Calculated properties

YLu3As2SbBi in Pm was studied in BEEF-vdW (remark: doubtful: it includes the strain energy of another functional's geometry), where its energy of mixing ΔE_mix (reference states: Lu4As2SbBi and Y4As2SbBi, both in space group P2/m) equals 0.406 meV atom⁻¹.